First-principles data

Calculations on a (100)-oriented surface of tetragonal CaLa2Pt2 (P4/mbm, No. 127) (4.0 Å film) with MS-B86bl yield a N(E) within ~0.2 eV of EF of 0.964 states/eV per atom. With DFT-r2SCAN, we obtain for a (11-20)-oriented surface of rhombohedral Sc2AsS (R-3m, No. 166) (5.6 Å film) a N(E) within ~0.2 eV of EF of 0.388 states/eV per atom. With DFT-PBEsol, we obtain for the (10-10) surface of CuAuO2 (P63/mmc) (12.9 Å film) a N(E) within ~0.2 eV of EF of 0.675 states/eV per atom and a maximum site-projected spin moment of 0.000 μB. With DFT-HSE06, we obtain for a (100)-oriented surface of beta-MoB (Cmcm, No. 63) (6.3 Å film) a N(E) within ~0.2 eV of EF of 0.358 states/eV per atom. With r2SCAN+rVV10, we obtain for a sheet of monoclinic Ti2MnTe6 (C2/m, No. 12) (1 layer) a N(E) within ~0.2 eV of EF of 0.365 states/eV per atom, a spin polarisation in the vicinity of the Fermi level of 54.11 % and a maximum site-projected spin moment of 3.557 μB. Calculations on monoclinic Zr4C2O (C2/m, No. 12) with DFT (LDA) yield a N(E) within ~0.2 eV of EF of 0.360 states/eV per atom. With DFT-HSE06, we obtain for monoclinic TaNb6Mo2 (C2/m, No. 12) a N(E) within ~0.2 eV of EF of 0.913 states/eV per atom. Calculations on a (010) film of Hf4O (about 14 Å thick, with Ti for the outermost Hf) with DFT-r2SCAN yield a N(E) within ~0.2 eV of EF of 0.537 states/eV per atom, a spin polarisation in the vicinity of the Fermi level of 7.49 % and a maximum site-projected spin moment of 1.127 μB. Calculations on a (110)-oriented surface of tetragonal RhPdZnAl (P4mm, No. 99) (4.3 Å film) with DFT-r2SCAN yield a N(E) within ~0.2 eV of EF of 0.371 states/eV per atom. With DFT-HSE06, we obtain for a (110)-oriented surface of cubic WMnFeAl (F-43m, No. 216) (4.1 Å film) a N(E) within ~0.2 eV of EF of 0.343 states/eV per atom, a spin polarisation in the vicinity of the Fermi level of -66.12 % and a maximum site-projected spin moment of 3.529 μB. Calculations on a (11-20)-oriented surface of rhombohedral CoAg2Al2 (R3m, No. 160) (7.0 Å film) with DFT-HSE06 yield a N(E) within ~0.2 eV of EF of 0.258 states/eV per atom, a spin polarisation in the vicinity of the Fermi level of -0.55 % and a maximum site-projected spin moment of 1.994 μB. With HISS, we obtain for a (101)-oriented surface of tetragonal RhCo (P4/mmm, No. 123) (10.5 Å film) a N(E) within ~0.2 eV of EF of 0.391 states/eV per atom, a spin polarisation in the vicinity of the Fermi level of -45.55 % and a maximum site-projected spin moment of 2.481 μB. Calculations on the (010) surface of Ta3W2Mo3 (Immm) (4.5 Å film) with DFT (LDA) yield a N(E) within ~0.2 eV of EF of 1.099 states/eV per atom. Calculations on a (10-11)-oriented surface of rhombohedral FePt4 (R-3m, No. 166) (7.1 Å film) with DFT-PBEsol yield a N(E) within ~0.2 eV of EF of 1.371 states/eV per atom, a spin polarisation in the vicinity of the Fermi level of -0.37 % and a maximum site-projected spin moment of 3.034 μB. With DFT-HSE06, we obtain for a (110)-oriented surface of tetragonal TaMoN (P4/nmm, No. 129) (8.7 Å film) a N(E) within ~0.2 eV of EF of 0.332 states/eV per atom. Calculations on a (101)-oriented surface of tetragonal RhAuIn4 (P4/mmm, No. 123) (11.1 Å film) with BLYP yield a N(E) within ~0.2 eV of EF of 0.564 states/eV per atom. Calculations on tetragonal Ru2Ir3Zn (P4/mmm, No. 123) with DFT-PBEsol yield a N(E) within ~0.2 eV of EF of 0.712 states/eV per atom, a polycrystalline shear modulus in the Voigt-Reuss-Hill approximation of 169.0 GPa, a modulus of elasticity (Hill average) of 426.8 GPa, a single-crystal elastic constant C11 of 633.2 GPa, a single-crystal elastic constant C12 of 114.7 GPa and a single-crystal elastic constant C13 of 198.6 GPa. Calculations on the (110) surface of TiMoC (I41md) (6.0 Å film) with r2SCAN+SOC yield a N(E) within ~0.2 eV of EF of 0.539 states/eV per atom. Calculations on a (11-20)-oriented surface of rhombohedral VTa2NbC4 (R-3m, No. 166) (4.6 Å film) with DFT-PBEsol yield a N(E) within ~0.2 eV of EF of 0.599 states/eV per atom. Calculations on the (110) surface of PdAuSn (I4mm) (15.0 Å film) with DFT-HSE06 yield a N(E) within ~0.2 eV of EF of 0.270 states/eV per atom. With DFT-r2SCAN, we obtain for a (110)-oriented surface of full-Heusler TiMn2Al (6.2 Å film) (remark: doubtful) a N(E) within ~0.2 eV of EF of 0.561 states/eV per atom, a spin polarisation in the vicinity of the Fermi level of -13.37 % and a maximum site-projected spin moment of 3.535 μB. With DFT-HSE06, we obtain for a (110)-oriented surface of tetragonal YSc2Ni3 (P4/mmm, No. 123) (4.5 Å film) a N(E) within ~0.2 eV of EF of 0.587 states/eV per atom. With DFT-r2SCAN, we obtain for the (110) surface of WNi3Zn2 (P4/mmm) (5.6 Å film) a N(E) within ~0.2 eV of EF of 0.643 states/eV per atom. Calculations on a (100)-oriented surface of monoclinic Pd3Cu7 (C2/m, No. 12) (6.4 Å film) with DFT-r2SCAN (remark: doubtful) yield a N(E) within ~0.2 eV of EF of 0.311 states/eV per atom.